At the r²SCAN+rVV10 level, a substrate-free Hf0.5Zr0.5O2 film with a thickness of 6 cation layers, cut parallel to the (100) plane of the polar Pca21 crystal (c as the polar axis, Hf layers alternating with Zr layers, each surface carrying 1 adsorbed H2O per 26 Å²) (remark: not checked against measurements; sensitive to the arrangement of H) shows a difference in vacuum energy level, positively poled face minus negatively poled face of -0.21 eV and an IE shift vs. bare film (from bulk Ev, avg. of both faces) of -0.69 eV.
According to LDA on r²SCAN+rVV10 geometries, a substrate-free ZrO2 film with a thickness of 8 cation layers, cut parallel to the (011) plane of the polar Pca21 crystal (polarization along c, 1 F⁻ adsorbed on the positive surface and 1 H⁺ on the negative surface per 38 Å² cell) (remark: not checked against measurements; sensitive to the arrangement of H) has a difference in vacuum energy level, positively poled face minus negatively poled face of 2.23 eV.
At the r²SCAN+rVV10 level, a substrate-free HfO2 film with a thickness of 5 cation layers, cut parallel to the (111) plane of the polar Pca21 crystal (polar axis along c, 3 H2O adsorbed on each surface and 1 H⁺ transferred from the positive to the negative surface per 45 Å² cell) (remark: not checked against measurements; sensitive to the arrangement of H) shows a difference in vacuum energy level, positively poled face minus negatively poled face of 0.96 eV and an IE shift vs. bare film (from bulk Ev, avg. of both faces) of -0.83 eV.
According to LDA on r²SCAN+rVV10 geometries, a free-standing wurtzite (P6_3mc) ZnO(0001) slab with 3 cation layers (2×2 supercell, 2 OH⁻ adsorbed on the positive surface and as many H⁺ on the negative surface per 36 Å² cell) (remark: not checked against measurements; sensitive to the arrangement of H) has a difference in vacuum energy level, positively poled face minus negatively poled face of -0.75 eV.